DFT results

Compound & Case & Method & Remark & Result \\
\hline
reaction SiN(CH3)2* + H* → HN(CH3)2* + Si* on Si-terminated TiSi(210) (axes b < c < a) & - & optB88-vdW//rev-vdW-DF2 & the same calculation in rev-vdW-DF2 missed its lab check; the saddle is only one stage's, and another may be higher; DFT didn't follow the whole path & activation barrier from the separately adsorbed reactants 1.22 eV \\
gas-phase reaction SiFI3 → SiFI + I2 & - & ωB97M-V//PBE0-D3(BJ) & this method missed its lab check on main-group barriers; spin-contaminated & activation enthalpy at 298 K (one step) 311.8 kJ/mol \\
exit-channel complex of the gas-phase In(CH3)3 + SiH2Cl2 → In(CH3)2Cl + SiH2ClCH3 ligand exchange & singlet & r2SCAN-D4//ωB97X-D3(BJ) & not checked against measurements & enthalpy at 298 K relative to the separated reactants -114.3 kJ/mol \\
initially bare NiAl(110), after adsorbing 13.0 Br per nm² & removal of one surface atom as AlBr3(g), 0.92 nm² cell & r2SCAN+rVV10 & not checked against measurements; a rebuilt layer, which a real surface needn't reach; an upper bound & removal energy (at the easiest site found, with any ligands taken from the surface) 0.97 eV \\